Computed values

Compound & Space group & System & Method & Result \\
\hline
CrOF & - & 2D slab & PBEsol & mean distance to the nearest neighbour 1.946 Å; height between the outermost atoms 4.193 Å; lattice constant a 2.968 Å; lattice constant b 3.857 Å; mean distance from the F site to its 2 nearest neighbours 1.934 Å \\
IrPtSi$_2$ & Pmn2$_1$, No. 31 & in the unit cell of IrNiSi$_2$ & PBE & mean distance to the nearest neighbour 2.371 Å; mean distance from the Pt site to its 10 nearest neighbours 2.587 Å \\
CuScCr$_2$Se$_6$ & R3, No. 146 & in the unit cell of CuAlCr$_2$Se$_6$ & PBEsol & mean distance to the nearest neighbour 2.487 Å; mean distance from the Sc site to its 7 nearest neighbours 2.668 Å \\
Hf$_3$MoN$_2$ & Amm2, No. 38 & +3.6% uniaxial deformation along [001], cell otherwise fixed & PBE & mean distance to the nearest neighbour 2.195 Å; shortest distance from Hf to its first shell of neighbours 2.201 Å; longest distance from Hf to its first shell of neighbours 2.261 Å \\
InP & P6$_3$mc, No. 186 & in the unit cell of InAs & PBEsol & mean distance to the nearest neighbour 2.634 Å; mean distance from the P site to its 4 nearest neighbours 2.637 Å \\
10H-ZnS & P63mc & +3% uniaxial strain along [11-20], other dimensions held & PBEsol & mean distance to the nearest neighbour 2.335 Å; shortest distance from S to its first shell of neighbours 2.334 Å; longest distance from S to its first shell of neighbours 2.350 Å \\
Ba$_2$YTaO$_6$ & P4/mmm, No. 123 & in the unit cell of Ba$_2$YBiO$_6$ & PBEsol & mean distance to the nearest neighbour 2.242 Å; mean distance from the Ta site to its 6 nearest neighbours 2.039 Å \\
LaCu$_5$ & P6/mmm, No. 191 & in the unit cell of LaIr$_5$ & PBEsol & mean distance to the nearest neighbour 2.710 Å; mean distance from the Cu site to its first shell of neighbours 2.645 Å \\